First-principles data

crystal, symmetry, case, method, result
Pd4NaSi4, I422, -, DFT (r2SCAN), formation energy -0.4 eV per atom
Zr2Cu3KO6, P63/mcm, -, DFT (r2SCAN), net magnetic moment 0.0 μB per atom
Y3Sc2Ga3O12 garnet, -, -, DFT (r2SCAN), mean surface energy of the equilibrium shape 1.62 J/m²; flatness of the equilibrium shape 1; elongation of the equilibrium shape 1; sphericity of the equilibrium shape 0.95; formation energy of a 5 nm particle -3.105 eV per atom
SnTiMg2O6, R-3, point defect Sb_{Ti}, the study of a defect in HSE06 (with r²SCAN's lattice and size correction), "Sb's donor level below the conduction-band bottom, by HSE06 1.02 eV; defect's acceptor level by HSE06, above the valence-band top 4.34 eV; defect's deepest level by HSE06, from the nearer band edge 1.02 eV"